We ran PET-OMat-S (machine-learned potential) on Sn6S5 (space group C2/m) and found that its heat of formation is -0.31 eV per atom. We ran r2SCAN on Cs6H4ClF (space group C2/m) and found that its me* is 0.58 m_e. When Re2Nb2S5Te3 (space group P3m1) is calculated with rev-vdW-DF2, the average volume per atom is 20.4 Å^3/atom. When CaCoNiGa2 (space group P42/mmc) (on the lattice of CaCoNiSi2) is calculated with LDA, the calculated band gap is 0.00 eV. When C6H4Br2O2Se (space group Pc) (at 1 GPa) is calculated with LDA (remark: doubtful), the hole effective mass (harmonic mean over directions) is 4.126 m_e. When YCa3NP2 (space group Immm) is calculated with TASK, the hole effective mass (harmonic mean over directions) is 0.344 m_e. When Pd3W (space group Pm-3m) is calculated with HSE06 (remark: doubtful: it includes the strain energy of another functional's geometry), the heat of formation is 0.22 eV per atom. We ran PBEsol on AuKS2O8 (space group P-1) and found that its strong-absorption onset (α = 10 μm⁻¹) is 2.418 eV, its optical reflectance for 589 nm light is 18.18 %, its n(589 nm) is 2.487, its extinction coefficient at 589 nm is 0.016, its n(193 nm) is 1.852 and its extinction coefficient at 193 nm is 0.111.